We ran a mean-field microkinetic model on optB88-vdW//rev-vdW-DF2 (worse than guessing on published processes) on thermal ALD of Ir on Ir(111) from Ir(CH2CHCHCH2)Cp, then H2 (doses: 10 Pa for 2 s then 100 Pa for 10 s, with 5 s purges) (remark: this model missed its lab check; the model has no sink for the precursor's carbon, so any that stays limits growth; self-limited growth, with solid C favoured) and found that its net growth per cycle (GPC) of Ir at 300 °C is 0.18 atoms/nm².